{"formula": "reactant complex of the gas-phase abstraction Rh(C2H4)2(acac) + Br → Rh(CH3C(O)CHC(CH2)O)(C2H4)2 + HBr", "case": "doublet; acac: acetylacetonate", "xc": "r²SCAN-D4//ωB97X-D3(BJ)", "remark": "not checked against measurements", "enthalpy relative to the separated reactants at 298 K [kJ/mol]": -153.7}